Calculated properties

ordered Sc<sub>0.5</sub>In<sub>0.5</sub>N in P3m1, -2% biaxial strain parallel to (0001) / PET-OMAD-S (machine-learned potential) / strain energy 8.767 meV per atom / average in-plane stress (σ<sub>xx</sub> + σ<sub>yy</sub>)/2 (tensile > 0) -4.779 GPa